tantalum metal (space group Im3̄m), random distribution of Ga on the Ta sublattice, defect-to-lattice-site ratio 12.0:100; PBEsol; typical nearest-neighbour Ga–Ga separation: 3.22 angstrom; typical distance d(Ga–Ta) to the closest Ta atom: 2.77 angstrom; typical nearest-neighbour Ta–Ta separation: 2.78 angstrom